First-principles data

(011)-oriented Sn(SeO3)2 surface (space group P21/c), O-terminated, with Se and O beneath by r²SCAN => out-of-plane displacement of outer oxygen atoms (positive away from the slab centre) -0.33 Å